Computed values

a Si dangling bond (backed by two N and one O) with added S near the interface of SiO2 on Si3N4, 0.7 Å into the amorphous Si3N4 from interface 2 / HSE06 (remark: one site in one model; one charge is only metastable; a lower structure may be missing; the passivant also bonds to other atoms; a nearby site is lower; a lower state of another sort isn't counted; this method missed its lab check) / thermodynamic charge-state transition energy (+1/0) measured from the valence band top of amorphous Si3N4: -0.04 eV
m-O2Zr, nitrogen-for-oxygen substitution paired with a carbon-for-oxygen substitution (NO–CO), charge 0, spin 1/2, on the O site with 4 Zr at a mean 2.21 Å and the O site with 3 Zr at a mean 2.09 Å, about C1 symmetry, nucleus: Zr with 5 O at 2.03 to 2.46 Å, 1 C at 2.13 Å and 1 N at 2.15 Å, 2.15 Å from the atom with the most spin / PBEsol on HSE06 geometries (remark: this charge is never the stable one) / quadrupolar coupling constant of ⁹¹Zr: -55.2 MHz / Voronoi spin population of the atom: 0.021 electrons
gas-phase dissociative electron attachment e⁻ + La(NH2)(NMe2)2 → La(NH2)(NMe2)⁻ + NMe2 / ωB97M-V//ωB97X-D3(BJ) (remark: not checked against measurements) / thermochemical reaction threshold ΔE(0 K): 2.90 eV
bare Ta(110) surface, reaction Me* → CH2* + H* (ligand's decomposition on a metal; following CH4 → Me* + H), 1.23 nm² supercell / RPBE//r2SCAN+rVV10 / E_act: 0.44 eV / ΔE‡_rev: 0.98 eV
gas-phase ligand exchange Ir(EtCp)(cod) + AlH3 → IrH(cod) + AlH2(EtCp), cod: 1,5-cyclooctadiene / ωB97M-V//ωB97X-D3(BJ) / Eckart tunneling coefficient of the highest-lying transition state at 100 °C: 1 / Eckart tunneling coefficient of the highest-lying transition state at 200 °C: 1 / Eckart tunneling coefficient of the highest-lying transition state at 300 °C: 1 / Eckart tunneling coefficient of the highest-lying transition state at 400 °C: 1
amorphous In-Zn oxide (In:Zn = 5:1), O atom (bonded to 3 In and 1 Zn; 2.94 Å from the defect) at an O vacancy with one H 2.3 Å away (charge -1; as H on metal; the missing O was bonded to 1 In and 2 Zn; the metals nearest to the vacant site are Zn at 1.5 Å, Zn at 1.6 Å, In at 1.8 Å, In at 3.0 Å and In at 3.7 Å) / r2SCAN (remark: such values missed their lab check; a learned potential made the glass; it may ionize in a larger cell; metals trap two of the electrons, and in HSE06 such forms are almost never as stable as charge +1) / ¹⁷O quadrupolar coupling constant C_Q: 1.99 MHz / η (EFG): 0.54
amorphous In-Ga-Zn-O (In:Ga:Zn = 5:1:6), Zn atom (bonded to 4 O; 3.09 Å from the defect) at an O vacancy (charge +2; the missing O was bonded to 2 In and 2 Zn; nearest metals Zn at 2.1 Å, In at 2.2 Å, In at 2.6 Å, Zn at 2.8 Å and Zn at 3.1 Å) / LAK on r2SCAN geometries (remark: such values missed their lab check; a learned potential made the glass) / ⁶⁷Zn NMR quadrupolar coupling parameter C_Q: 13.0 MHz
HfF4(100) with an extra HfF4 formula unit, reaction Hf* + 4 F* + 4 Si(CH3)3(OCH3)(g) → Hf(OCH3)4(g) + 4 SiF(CH3)3(g) at the added Hf atom (originally bonded to 6 F), 1.52 nm² supercell / rev-vdW-DF2//r2SCAN+rVV10 (remark: r2SCAN+rVV10 missed its lab check on which materials etch) / net reaction energy per atom removed: 1.15 eV
amorphous In-Ga-Zn-O (In:Ga:Zn = 3:2:1), O atom (neighbours Ga at 1.83 Å (which has 4 O), Zn at 2.00 Å (5 O), In at 2.38 Å (6 O), In at 2.38 Å (5 O); 2.33 Å from the defect) at an O vacancy (charge +2; the missing O was bonded to 1 In, 1 Ga and 2 Zn; nearest metals Ga at 2.3 Å, Zn at 2.3 Å, Zn at 2.5 Å, In at 2.6 Å and Zn at 3.1 Å) / r2SCAN (remark: such values missed their lab check; a learned potential made the glass; the sign means little, as η is near 1) / ¹⁷O quadrupolar coupling constant C_Q: 3.45 MHz / η (EFG): 0.86
C [Fd-3m], monovacancy paired with oxygen on a lattice site (VC–OC), N↑ − N↓ equivalent to 3 μB at q = -1 and 2 μB at q = -2 / HSE06 (remark: the spin is unsure; a lower electronic state was found; from an extrapolated curve; such barriers missed their lab check, and real ones can be far lower) / classical electron capture barrier at charge -1 from the configuration coordinate diagram: 0.03 eV
reaction Mo(PhEt)2* + O* → Mo(cyclo[C(CHCH3)CHCHCHCHCH])(PhEt)* + OH* on Mo(321) precovered with 7.8 O per nm², 1.67 nm² cell, PhEt: ethylbenzene / harmonic transition-state theory on RPBE//rev-vdW-DF2 (remark: a pose with a barely broken bond is lower; an adsorbate's ring lies on the surface, and has nearly left its metal; an adsorbed state may be short-lived; the layer rearranges into a higher form than its reference, and a lower one may exist; the barrier may be far too high, as the path may not begin at the reactant's lowest pose; only an estimate, as no saddle converged; may be too fast, as any rise to the separated fragments isn't counted) / log10 of the forward rate constant in site⁻¹ s⁻¹ at 200 °C and unit coverages: -7.9 / log10 of the forward rate constant in site⁻¹ s⁻¹ at 300 °C and unit coverages: -4.3 / log10 of the forward rate constant in site⁻¹ s⁻¹ at 400 °C and unit coverages: -1.8
decomposition of chemisorbed or physisorbed HfH(NH)F to surface-bound HfH(NH) and F on Hf/N-terminated HfN(100) / r2SCAN+rVV10//rev-vdW-DF2 (remark: this method puts whole depositions too far uphill) / reaction energy with each species adsorbed separately: 0.33 eV
amorphous In-Ga-Zn-O (In:Ga:Zn = 10:1:1), O atom (bonded to 4 In; 2.96 Å from the defect) at interstitial H (charge +1; as a hydroxyl; nearest metals Zn at 2.5 Å, In at 2.8 Å, In at 2.9 Å, In at 3.0 Å and In at 3.0 Å) / HSE06 on r2SCAN geometries (remark: such values missed their lab check; a learned potential made the glass; the structure isn't a minimum in HSE06; includes a lasting rearrangement of the glass) / ¹⁷O quadrupolar coupling constant C_Q: -2.66 MHz
antiferrodistortive O3SrTi, rhodium-for-titanium substitution (RhTi), N↑ − N↓ equivalent to 2 μB at q = +1 and 1 μB at q = 0 / HSE06 + one-dimensional multiphonon theory (remark: the carrier changes its orbital on the way; depends on the cell's size; may include a distortion of the host itself; from an extrapolated curve; other routes probably dominate; such values missed their lab check badly, and real capture can be far faster) / electron capture cross section by direct multiphonon emission at 300 K for the defect in charge state +1: 4.3e-22 cm² / electron capture cross section by direct multiphonon emission at 150 K for the defect in charge state +1: 1.5e-22 cm² / electron capture cross section by direct multiphonon emission at 450 K for the defect in charge state +1: 1.8e-21 cm² / Cn (300 K, direct multiphonon capture, defect charge q = +1 before capture): 4.9e-15 cm³/s / activation energy of the electron capture cross-section near 300 K, charge state +1: 0.07 eV
vapor-phase conversion of Ti(CH3)Cl3 and Zn(C2H5)2 into Ti(C2H5)(CH3)Cl2 and Zn(C2H5)Cl by exchange of ligands / CCSD(T)//ωB97X-D3(BJ) (remark: not checked against measurements) / 298 K reaction enthalpy: 9.5 kJ/mol
reaction Pt(CH3)2(cod)(g) + 45/2 O3(g) → Pt(s) + 10 CO2(g) + 13/2 H2(g) + 45/2 O2(g) + 5/2 H2O(g), cod: 1,5-cyclooctadiene / RPBE//rev-vdW-DF2 (remark: this method missed its lab check, putting depositions too far uphill) / electronic energy of reaction: -77.48 eV / Gibbs reaction energy at 200 °C, all gases at 1 bar each: -90.14 eV / Gibbs reaction energy at 300 °C, all gases at 1 bar each: -92.61 eV / Gibbs reaction energy at 400 °C, all gases at 1 bar each: -95.05 eV
amorphous indium-gallium oxide (1:2 In:Ga), In atom (bonded to 5 O; 2.54 Å from the defect) at an O vacancy holding two H (charge +2; as one H on metal and a hydroxyl; the missing O was bonded to 2 Ga; nearest metals Ga at 1.8 Å, Ga at 2.0 Å, Ga at 2.7 Å, In at 3.3 Å and In at 3.5 Å) / LAK on r2SCAN geometries (remark: such values missed their lab check, which had only other elements; a learned potential made the glass) / ¹¹⁵In NMR quadrupolar coupling parameter C_Q: 297 MHz
decomposition of chemisorbed or physisorbed CH3I to surface-bound CH3 and I on Co/Si-terminated CoSi2(110) / harmonic transition-state theory on optB88-vdW//rev-vdW-DF2 (remark: the same calculation in rev-vdW-DF2 missed its lab check on barriers) / log10 of the forward rate constant in s⁻¹ at 200 °C: 3.2 / log10 of the forward rate constant in s⁻¹ at 300 °C: 4.8 / log10 of the forward rate constant in s⁻¹ at 400 °C: 6.0 / lg(k_rev/s⁻¹) at 300 °C, site-normalised, unit coverages: -4.6 / log10 of the reaction probability per incident gas molecule at 300 °C: -3.2
H-Si(100) surface (2×1, 1 H on each dimer atom), etch step (*Si)2SiI2 → the surface without it + SiI2(g) (SiI2 leaving; once the site has reacted with 1 HI), cell area 1.18 nm² / RPBE//r2SCAN+rVV10 (remark: r2SCAN+rVV10 missed its lab check on barriers; no saddle was found) / forward barrier height ΔE‡: 1.40 eV
amorphous In-Ga-Zn oxide (In:Ga:Zn = 1:2:1), Ga atom (neighbours O at 1.87, 1.88 and 1.89 Å; H at 1.55 Å; nearest metal Zn at 2.80 Å; 1.55 Å from the defect) at an O vacancy holding one H (charge +1; as H on metal; the missing O was bonded to 1 In and 2 Ga; nearest metals Ga at 1.6 Å, Ga at 2.8 Å, In at 2.8 Å, In at 2.9 Å and Zn at 3.2 Å) / LAK on r2SCAN geometries (remark: such values missed their lab check; a learned potential made the glass) / ⁷¹Ga NMR quadrupolar coupling parameter C_Q: -28.1 MHz / η (EFG): 0.52
Ru(0001)-(2×2) with 0.25 ML of O in hcp sites, W atom (in F5W; bonded to 5 F, and to O of the surface) of the adsorbed product of the step WF6 → WF5* + F*, adsorbate coverage of 0.99 per nm² / PBEsol ΔSCF on r2SCAN+rVV10 geometries (remark: not checked against measurements; the product may have lower forms; less sure for a transition metal in a compound) / EB(W 4f7/2) + Φ(adsorbate-free surface) − EB(W 4f7/2 of W bonded to 6 F in gas-phase WF6): -5.63 eV
6-cation-layer rutile (P42/mnm) TiO2(110) slab in vacuum, 2x1 cell, bare film, Ge-doped at 1 Ti sites, cell area 38 Å², dopants in the central layers / r2SCAN+rVV10 (remark: not checked against measurements) / dopant-induced mean bond-vector change of cation layer 1 (counted from each surface and averaged over both faces): 0.01 Å / dopant-induced mean bond-vector change of cation layer 2 (counted from each surface and averaged over both faces): 0.01 Å / dopant-induced mean bond-vector change of cation layer 3 (counted from each surface and averaged over both faces): 0.03 Å
the gas-phase protolysis SiH2Cl2 + HBr → SiHBrCl2 + H2 / transition-state theory with Eckart tunneling on r2SCAN-D4//ωB97X-D3(BJ) (remark: the same calculation in ωB97M-V missed its lab check on rates) / log10 k at 100 °C (high-pressure limit, k in cm³ molecule⁻¹ s⁻¹): -31.0 / log10 k at 200 °C (high-pressure limit, k in cm³ molecule⁻¹ s⁻¹): -27.2 / log10 k at 300 °C (high-pressure limit, k in cm³ molecule⁻¹ s⁻¹): -24.6 / log10 k at 400 °C (high-pressure limit, k in cm³ molecule⁻¹ s⁻¹): -22.8
adsorbate-free Y2O3(111) in the bixbyite structure, surface Y atom (bonded to 5 O, and to Cl of the adsorbate; 1.3 Å below the adsorbate-free surface's top heavy atom; one of 2 alike) beside intact adsorbed MoO2Cl2, adsorbate coverage of 0.52 per nm² / r2SCAN ΔSCF on r2SCAN+rVV10 geometries (remark: its lab check passed, but had no case like this; partly dissociated, with a bond stretched by over 18%; its calibration, in a metal, may not carry over; at best metastable, as a reacted form is lower; less sure for a transition metal in a compound) / Y 3d5/2 core-level binding energy (CLBE, from the surface's pre-adsorption vacuum level, aligned to one measured peak): 161.03 eV